First-principles data

Q: What does one-shot HSE06 on r²SCAN+rVV10 orbitals and geometries give for a free-standing (100) film of 8 cation layers cut from tetragonal (P42/nmc) ZrO2 (indexed on a 3.6 × 3.6 × 5.2 Å cell, with 1 × (O replaced by NH) on each face per 37 Å² cell) (remark: not checked against measurements; it may have no barrier to the lower form; sensitive to the arrangement of H; only metastable; the k-mesh can miss a band edge)?
A: The EA (bulk band edge, mean of both faces) is 1.48 eV.